Computed values

r2SCAN predicts that Be at the In position (Be(In)) in bixbyite In2O3 (host In site symmetry: C2, defect charge: +3, relaxed Be position: off-site) has a Be displacement from the ideal lattice site of 0.88 Å.